DFT results

[LDA] Sr2CN2F2 [P-3m1]: theoretical minimum direct energy gap = 3.476 eV
[PBEsol] MgZnC2N4 [R-3m], superlattice, 2/2 stacking: Tr(κ_L)/3 at 300 K = 5.277 W/(m K), lattice thermal conductivity κ_⊥ (normal to c) at 300 K = 5.744 W/(m K), c-axis phonon thermal conductivity κ_ph at T = 300 K = 4.342 W/(m K), orientation-averaged phonon thermal conductivity at 300 K for isotopically pure material = 5.312 W/(m K)
[PBEsol] AgLaCuGa2 [I-4m2], same cell size and shape as MgLaCuGa2: ρ_ph(300 K) in the ab plane = 38.13 μΩ·cm, c-axis electron-phonon resistivity at 300 K = 32.02 μΩ·cm, EPC constant λ = 0.657, electron mean free path λ (300 K) = 4.006 nm
[r2SCAN] Cs2Rb2MgCd3P4 [Fmm2]: crystallographic density D_x = 4.438 g cm⁻³, average nearest-neighbor distance ⟨d_NN⟩ = 2.965 Å, cell length a = 9.047 Å, b-axis lattice constant = 9.047 Å, lattice constant c = 16.86 Å, mean separation ⟨d⟩ between magnesium and its 4 closest neighbors = 2.672 Å
[r2SCAN] Mg4Zn3Ga [P4/mmm]: crystallographic density D_x = 4.256 g cm⁻³, average nearest-neighbor distance ⟨d_NN⟩ = 2.834 Å, average of the 8 shortest interatomic distances from the Zn site = 2.825 Å
[HSE06] Al4NPAs2 [P-42m], +1% biaxial strain in the (001) plane: ε_zz (z normal to the (001) plane) = -0.976 %
[PBEsol+DMFT] face-centered cubic Pd: long-time d-shell moment in the paramagnet (maximum over sites) = 0.139 Bohr magnetons, maximum equal-time d-shell moment = 0.740 Bohr magnetons, quasiparticle mass enhancement = 1.299
[r2SCAN] HfRhPtPd [Pmmm]: volume = 16 A^3/atom